Simulation summary

Q: What does RPBE give for L12 scandium trialuminide [#221]?
A: The relative change in optimized cell volume vs. vdW-DF2-B86R (rev-vdW-DF2) is 3.2 %.

Task: estimate the r2SCAN+rVV10 result for graphite (carbon) [#194].
Answer: relative change in optimized cell volume vs. vdW-DF2-B86R (rev-vdW-DF2) -0.8 %

Task: estimate the optB88-vdW result for orthorhombic iridium monosilicide (remark: has imaginary modes).
Answer: relative change in optimized cell volume vs. vdW-DF2-B86R (rev-vdW-DF2) 2.0 %

Task: estimate the optB88-vdW result for orthorhombic platinum silicide.
Answer: relative change in optimized cell volume vs. vdW-DF2-B86R (rev-vdW-DF2) 1.9 %

Q: What does optB88-vdW give for tetragonal tungsten disilicide [#139]?
A: The relative change in optimized cell volume vs. vdW-DF2-B86R (rev-vdW-DF2) is 1.3 %.

Q: What does r2SCAN+rVV10 give for MnP-type NiSi [Pnma]?
A: The relative change in optimized cell volume vs. vdW-DF2-B86R (rev-vdW-DF2) is -2.7 %.

Q: What does optB88-vdW give for C54-titanium disilicide?
A: The relative change in optimized cell volume vs. vdW-DF2-B86R (rev-vdW-DF2) is 1.5 %.

Q: What does r2SCAN+rVV10 give for Ni (nickel)?
A: The relative change in optimized cell volume vs. vdW-DF2-B86R (rev-vdW-DF2) is -2.7 %.